Calculated properties

formula	space group	system	functional	remark	result
CuCo	R-3m, No. 166	pressure: 10 GPa	DFT (PBE)	-	N(E) within ~0.2 eV of EF 0.923 states/eV per atom; mean Fermi velocity ⟨vF⟩ 3.547 10⁵ m/s; spin polarization near the Fermi level -62.69 %; largest single-site spin moment (m_max) 1.553 Bohr magnetons
AlYGe	Cmcm, No. 63	-	vdW-DF-cx	-	N(E) within ~0.2 eV of EF 0.274 states/eV per atom
Hf₃C₂	P6₃/mmc, No. 194	-	DFT (PBE)	doubtful	N(E) within ~0.2 eV of EF 0.231 states/eV per atom
Bi₄Ga₃Al	P-43m, No. 215	-	DFT (LDA)	-	N(E) within ~0.2 eV of EF 0.091 states/eV per atom
Ag2CuSn	Pmm2	at 20 GPa	revPBE	-	N(E) within ~0.2 eV of EF 0.233 states/eV per atom
Li₆CSe	P-6m2, No. 187	-	DFT (r2SCAN)	-	N(E) within ~0.2 eV of EF 0.088 states/eV per atom
TlLa₃	Pm-3m, No. 221	biaxial ε∥ = +1%, (001) plane	DFT (PBE)	-	N(E) within ~0.2 eV of EF 1.293 states/eV per atom
gold	-	biaxial ε∥ = +0.8%, (001) plane	DFT (PBE)	-	N(E) within ~0.2 eV of EF 0.282 states/eV per atom; mean Fermi velocity ⟨vF⟩ 13.47 10⁵ m/s
TaZrPb₂O₆	P4/mmm, No. 123	pressure: 8 GPa	optB88-vdW	-	N(E) within ~0.2 eV of EF 0.425 states/eV per atom
MgHgPtGd	F-43m, No. 216	at the lattice parameters of GdPtHgCd	PBEsol+U	-	N(E) within ~0.2 eV of EF 0.569 states/eV per atom; mean Fermi velocity ⟨vF⟩ 6.922 10⁵ m/s; spin polarization near the Fermi level 1.46 %; largest single-site spin moment (m_max) 7.082 Bohr magnetons
SnGe	Imm2	+1% biaxial strain in the (010) plane	DFT (r2SCAN)	doubtful	N(E) within ~0.2 eV of EF 0.077 states/eV per atom
Sn₄SiGe₅	Imm2, No. 44	biaxial ε∥ = -1.5%, (001) plane	DFT (r2SCAN)	-	N(E) within ~0.2 eV of EF 0.052 states/eV per atom; E_strain 4.044 meV per atom; avg. in-plane stress (+ = tension) -1.612 GPa
Cu₂NiCo	P3m1, No. 156	-2.4% biaxial (0001) strain at constant perpendicular cell length	DFT (PBE)	-	N(E) within ~0.2 eV of EF 0.633 states/eV per atom; spin polarization near the Fermi level -33.98 %; largest single-site spin moment (m_max) 1.633 Bohr magnetons
NbW	Cmmm	+1.5% uniaxial strain along [010], other dimensions held	DFT (PBEsol)	-	N(E) within ~0.2 eV of EF 0.634 states/eV per atom; mean Fermi velocity ⟨vF⟩ 7.427 10⁵ m/s; E_strain 3.505 meV per atom; uniaxial stress (tension positive) 4.858 GPa
AlBe	Pm-3m, No. 221	-	DFT (LDA)	-	N(E) within ~0.2 eV of EF 0.327 states/eV per atom; mean Fermi velocity ⟨vF⟩ 13.62 10⁵ m/s; E − E(P-6m2) -47.52 meV per atom
WTaS₄	-	free-standing 2D crystal	DFT (PBEsol)	-	N(E) within ~0.2 eV of EF 0.409 states/eV per atom
CrMoC₂S₂	P2/m, No. 10	-	DFT (r2SCAN)	-	N(E) within ~0.2 eV of EF 0.448 states/eV per atom
Ni₃PdCo₂	P3m1, No. 156	biaxial ε∥ = -3%, (0001) plane	DFT (PBEsol)	-	N(E) within ~0.2 eV of EF 1.137 states/eV per atom; spin polarization near the Fermi level -70.97 %; largest single-site spin moment (m_max) 1.720 Bohr magnetons; E_strain 33.03 meV per atom; avg. in-plane stress (+ = tension) -16.92 GPa
molybdenum monoarsenide	P6₃/mmc, No. 194	-	DFT (PBE)	-	N(E) within ~0.2 eV of EF 0.531 states/eV per atom; mean Fermi velocity ⟨vF⟩ 5.047 10⁵ m/s
layered perovskite SRO214	-	biaxial ε∥ = +3%, (100) plane	PW91	-	N(E) within ~0.2 eV of EF 0.474 states/eV per atom
BaSrZrRuO6	Pmmm	-	DFT (PBE)	doubtful	N(E) within ~0.2 eV of EF 0.232 states/eV per atom; spin polarization near the Fermi level -71.42 %; largest single-site spin moment (m_max) 1.079 Bohr magnetons
Ge₃Si₂C	I-4m2, No. 119	-	DFT (LDA)	doubtful	N(E) within ~0.2 eV of EF 0.051 states/eV per atom
ZnCd2SnO5	P3m1	-	DFT (LDA)	doubtful	N(E) within ~0.2 eV of EF 0.209 states/eV per atom
TiMoHfN₃	P3m1, No. 156	-	DFT (PBEsol)	-	N(E) within ~0.2 eV of EF 0.505 states/eV per atom